{"compound": "CoNiAlAs", "space_group": "Pmc21", "system": "(010) surface, 5.7 Å film", "method": "DFT (LDA)", "surface formation energy [J/m2]": 2.4}
{"compound": "ordered Si0.5Ge0.5 (100) surface", "space_group": "#119", "system": "3.9 Å layer with hydrogen surface passivation", "method": "DFT (PBEsol)", "distance between the slab's top and bottom atomic planes, not counting H [Å]": 2.010, "d_min (non-H atoms only) [Å]": 2.341}